Calculated properties

Calculations on the (001) face of Sc$_{2}$TaNb$_{20}$S$_{40}$ (space group No. 2) (slab: large) with BEEF-vdW, on RPBE's structures (remark: relaxed again to a c axis 7% longer than its try's) yield an E$_{ads}$(H) from BEEF-vdW of -0.36 eV.